Simulation summary

| Crystal | System | Functional | Remark | Core-level Hf 4f7/2 binding energy (from the Fermi level, calibrated to one measured line) [eV] |
|---|---|---|---|---|
| adsorbate-free Mo(110) | Hf atom (in Cl3Hf; bonded to 3 Cl, and to 4 Mo of the surface) of the adsorbed product of the step HfCl4 → HfCl3* + Cl*, coverage 0.89 per nm² | PBEsol ΔSCF on r2SCAN+rVV10 geometries | its lab check passed, but had no case like this; its calibration, in a metal, may not carry over; the product may have lower forms; less sure for a transition metal in a compound | 15.31 |